1. (101)-oriented α-cristobalite SiO2 with a single-silanol surface concentration of 4.9 × 10¹⁴ cm⁻², N atom (in C2H7Cl2HfN2; bonded to N, 2 C and Hf) of the adsorbed product of the step O-HfCl3* + Me2NNH2 → O-HfCl2(NHNMe2)* + HCl (earlier: HfCl4 binds at O-H and loses Cl as HCl), surface coverage 0.61 nm⁻²: PBEsol ΔSCF on r²SCAN+rVV10 geometries (remark: its lab check passed, but had no case like this; the product may have lower forms) N 1s BE (vs. E_vac of the adsorbate-free surface, one-point calibration to experiment) 406.16 eV
2. bare GaN(10-10), surface N atom (bonded to 3 Ga, and to Al of the adsorbate; 0.1 Å above the adsorbate-free surface's top heavy atom) beside intact adsorbed AlMe3, coverage 1.01 per nm²: HSE06 ΔSCF on r²SCAN+rVV10 geometries (remark: its lab check passed, but had no case like this; partly dissociated, with a bond stretched by over 18%; at best metastable, as a reacted form is lower) N 1s BE (vs. E_vac of the adsorbate-free surface, one-point calibration to experiment) 402.23 eV, N 1s binding energy shift relative to the substrate peak 0.44 eV